trigonal indium gallium aluminum arsenide (InGaAlAs3) (P3m1, trigonal) by MS2 => calculated smallest direct gap 0.556 eV
cadmium manganese chloride (CdMnCl4), 2D sheet, under an in-plane biaxial strain of +3.6% by PW91 => net moment 0.83 μB per atom